DFT results

We ran r²SCAN+rVV10 on Ag(111) on top of SeO2(100) (remark: this method failed a lab check: work of separation) and found that its ideal work of separation (W_sep) is 0.360 J m-2.
We ran r²SCAN+rVV10 on Pd3S(001) on top of Al(111) and found that its ideal work of separation (W_sep) is 3.22 J m-2, its minimum distance across the interface d_min is 2.38 Å and its interfacial contact potential is 0.755 eV.
We ran r²SCAN+rVV10 on Fm-3m Na2S(111) on P63/mmc MoSe2(0001), fit 2 and found that its ideal work of separation (W_sep) is 0.281 J m-2, its minimum distance across the interface d_min is 2.98 Å and its interfacial dipole shift is -0.694 eV.
We ran r²SCAN+rVV10 on trigonal Si3N4(10-10) on top of AgCl(110) and found that its ideal work of separation (W_sep) is 1.71 J m-2, its minimum distance across the interface d_min is 2.05 Å and its interfacial dipole shift is -0.643 eV.
We ran r²SCAN+rVV10 on Gd2O3(110) on top of SrTiO3(110) and found that its ideal work of separation (W_sep) is 1.30 J m-2, its minimum distance across the interface d_min is 2.27 Å and its interfacial dipole shift is -0.442 eV.
We ran r²SCAN+rVV10 on Pa-3 PtP2(100) on P4mm PbTiO3(100) and found that its ideal work of separation (W_sep) is 1.12 J m-2, its minimum distance across the interface d_min is 1.62 Å and its interfacial dipole shift is 1.70 eV.
When Au(111) on top of Ba2PbO4(112), coincidence cell 3 is calculated with r²SCAN+rVV10 (remark: this method failed a lab check: work of separation), the ideal work of separation (W_sep) is 0.884 J m-2.
When Ba3In2O6(001) on top of Ge(110), coincidence cell 2 is calculated with r²SCAN+rVV10, the ideal work of separation (W_sep) is 0.670 J m-2, the minimum distance across the interface d_min is 1.92 Å and the interfacial dipole shift is -2.47 eV.
We ran r²SCAN+rVV10 on CaO(100) on top of ZnAs(100) and found that its ideal work of separation (W_sep) is 0.384 J m-2, its minimum distance across the interface d_min is 2.90 Å and its interfacial dipole shift is -0.702 eV.
When Ta2Se3(10-1) on top of ferroelectric orthorhombic HfO2(100) is calculated with r²SCAN+rVV10 (remark: this method failed a lab check: work of separation), the ideal work of separation (W_sep) is 0.414 J m-2.
When Na(110) on top of AlGaN2(100) [wurtzite (11-20)] is calculated with r²SCAN+rVV10 (remark: this method failed a lab check: work of separation), the ideal work of separation (W_sep) is 0.924 J m-2.
We ran r²SCAN+rVV10 on V3B2(100) on top of Ba2ZnO3(001) (remark: this method failed a lab check: work of separation) and found that its ideal work of separation (W_sep) is 2.69 J m-2.